DFT results

We ran r²SCAN+rVV10 on rev-vdW-DF2 geometries on an ordered monolayer of the amine C6H7N (R-NH2 → RNH2*, R = phenyl) on clean Ru(0001) (areal density 3.17 nm⁻², 1-molecule supercell) (remark: this kind of calculation missed its lab check; such changes were mostly too negative) and found that its ΔWF upon coating is -2.09 eV.
We ran rev-vdW-DF2 on an ordered monolayer of the alkyne C14H26 (R-C≡CH → RCC* + ½ H2, R = dodecyl) on clean Cu(111) (areal density 5.21 nm⁻², 2-molecule supercell) (remark: this kind of calculation missed its lab check; such changes were mostly too negative) and found that its ΔWF upon coating is -1.94 eV.
We ran rev-vdW-DF2 on an ordered monolayer of the carboxylic acid C12H24O2 (R-COOH → RCOO* + H*, R = undecyl, H* on a surface anion) on bare anatase TiO2(101) (5.17 molecules per nm², 2 per cell) (remark: this kind of calculation missed its lab check; such changes were mostly too negative) and found that its work function shift relative to the uncoated surface, from the vacuum potential step in the absence of band bending is -0.87 eV.
We ran optB88-vdW on rev-vdW-DF2 geometries on an ordered monolayer of the thiol C12H23F3S (R-SH → RS* + H*, R = 12,12,12-trifluorododecyl, H* on a surface anion) on clean alpha-Al2O3 (0001) (areal density 3.83 nm⁻², 3-molecule supercell) (remark: this kind of calculation missed its lab check; such changes were mostly too negative; includes a rearrangement of the surface; a surface atom has sunk, which raises the work function, and another form may be as low) and found that its work function shift relative to the uncoated surface, from the vacuum potential step in the absence of band bending is 3.37 eV.
When an ordered monolayer of the carboxylic acid C9H18O2 (R-COOH → RCOO* + ½ H2, R = octyl) on clean W(110) (areal density 4.04 nm⁻², 2-molecule supercell) is calculated with optB88-vdW on rev-vdW-DF2 geometries (remark: this kind of calculation missed its lab check; such changes were mostly too negative; noisy by about 0.05 eV; a carboxylate has bent over, and binds through its carbon too), the ΔWF upon coating is -1.49 eV.
We ran rev-vdW-DF2 on an ordered monolayer of the thiol C2H6S (R-SH → RS* + ½ H2, R = ethyl) on clean Co(0001) (areal density 4.76 nm⁻², 1-molecule supercell) (remark: this kind of calculation missed its lab check; such changes were mostly too negative) and found that its ΔWF upon coating is -2.00 eV.
We ran optB88-vdW on rev-vdW-DF2 geometries on an ordered monolayer of the thiol C10H5F17S (R-SH → RS* + ½ H2, R = 1H,1H,2H,2H-perfluorodecyl) on pristine TiN(100) (areal density 3.74 nm⁻², 2-molecule supercell) (remark: this kind of calculation missed its lab check; such changes were mostly too negative; noisy by about 0.05 eV) and found that its ΔWF upon coating is 2.54 eV.
When an ordered monolayer of the thiol C11H22S (R-SH → RS* + ½ H2, R = undec-10-enyl) on clean Mo(110) (areal density 4.77 nm⁻², 1-molecule supercell) is calculated with optB88-vdW on rev-vdW-DF2 geometries (remark: this kind of calculation missed its lab check; such changes were mostly too negative; noisy by about 0.05 eV), the ΔWF upon coating is -1.65 eV.
We ran BEEF-vdW on rev-vdW-DF2 geometries on an ordered monolayer of the carboxylic acid C12H22O2 (R-COOH → RCOO* + H*, R = undec-10-enyl, H* on a surface anion) on unmodified HfO2(-111) in the monoclinic phase (areal density 4.58 nm⁻², 2-molecule supercell) (remark: this kind of calculation missed its lab check; such changes were mostly too negative) and found that its work function shift relative to the uncoated surface, from the vacuum potential step in the absence of band bending is -1.12 eV.
When an ordered monolayer of the phosphonic acid C6H7O3P (R-PO(OH)2 → RPO3H* + ½ H2, R = phenyl) on clean Au(111) (areal density 3.92 nm⁻², 2-molecule supercell) is calculated with optB88-vdW on rev-vdW-DF2 geometries (remark: this kind of calculation missed its lab check; such changes were mostly too negative; noisy by about 0.05 eV; without the herringbone reconstruction), the ΔWF upon coating is -1.13 eV.
When an ordered monolayer of the silanetriol C11H24O3Si (O-H* + R-Si(OH)3 → O-Si(OH)2R* + H2O, R = undec-10-enyl) on SiO2(0001) (α-quartz, 9.7 geminal SiOH/nm²) (areal density 4.87 nm⁻², 1-molecule supercell) is calculated with r²SCAN+rVV10 on rev-vdW-DF2 geometries (remark: this kind of calculation missed its lab check; such changes were mostly too negative; the silanes aren't cross-linked; includes a rearrangement of the surface), the work function shift relative to the uncoated surface, from the vacuum potential step in the absence of band bending is -1.00 eV.
We ran rev-vdW-DF2 on an ordered monolayer of the alcohol C10H5F17O (R-OH → RO* + H*, R = 1H,1H,2H,2H-perfluorodecyl, H* on a surface anion) on bare monoclinic WO3(001) (3.69 molecules per nm², 2 per cell) (remark: this kind of calculation missed its lab check; such changes were mostly too negative; protons moved, so the layer isn't quite the equation's product) and found that its work function shift relative to the uncoated surface, from the vacuum potential step in the absence of band bending is -0.40 eV.
We ran BEEF-vdW on rev-vdW-DF2 geometries on an ordered monolayer of the phosphonic acid C11H23O3P (R-PO(OH)2 → RPO3H* + H*, R = undec-10-enyl, H* on a surface anion) on pristine Cu2O(111) (areal density 4.84 nm⁻², 3-molecule supercell) (remark: this kind of calculation missed its lab check; such changes were mostly too negative; a non-stoichiometric surface may be more stable; not every molecule is bonded to the surface; protons moved, so the layer isn't quite the equation's product; includes a rearrangement of the surface) and found that its work function shift relative to the uncoated surface, from the vacuum potential step in the absence of band bending is -0.66 eV.
When an ordered monolayer of the thiol C18H38S (R-SH → RS* + H*, R = octadecyl, H* on a surface anion) on bare wurtzite ZnO(10-10) (areal density 3.98 nm⁻², 2-molecule supercell) is calculated with rev-vdW-DF2 (remark: this kind of calculation missed its lab check; such changes were mostly too negative), the work function shift relative to the uncoated surface, from the vacuum potential step in the absence of band bending is -0.78 eV.
When an ordered monolayer of the carboxylic acid C9H18O2 (R-COOH → RCOO* + ½ H2, R = octyl) on clean Ag(111) (areal density 3.97 nm⁻², 2-molecule supercell) is calculated with BEEF-vdW on rev-vdW-DF2 geometries (remark: this kind of calculation missed its lab check; such changes were mostly too negative), the ΔWF upon coating is -0.02 eV.